Simulation summary

| compound | system | functional | remark | result |
|---|---|---|---|---|
| tetragonal P42/nmc ZrO<sub>2</sub> with Zn and Mo substituting 6.25% and 6.25% of the cations, respectively | zero stress, one Zr<sub>28</sub>Zn<sub>2</sub>Mo<sub>2</sub>O<sub>64</sub> special quasirandom structure (SQS) | r²SCAN+rVV10 | the tetragonal cell is distorted, and is tetragonal only on average; the cell is held, and may deform if free | effective infrared-active mode frequency 236 cm^-1 |
| wurtzite AlN with Fe on 25% of the cation sites | stress-free, one quasi-random Al36Fe12N48 cell | r²SCAN+rVV10 | the gap is narrow, which makes responses unsure; an electronic state is unsure | effective polar phonon frequency for E ⊥ c 632 cm^-1; effective frequency of polar phonons polarized along c 574 cm^-1 |
| tetragonal P42/nmc Hf<sub>0.5</sub>Zr<sub>0.5</sub>O<sub>2</sub> with Si and Ce substituting 6.25% and 6.25% of the cations, respectively | zero stress, one Hf<sub>14</sub>Zr<sub>14</sub>Si<sub>2</sub>Ce<sub>2</sub>O<sub>64</sub> special quasirandom structure (SQS) | r²SCAN+rVV10 | the tetragonal cell is distorted, and is tetragonal only on average; the cell is held, and may deform if free | effective infrared-active mode frequency 238 cm^-1 |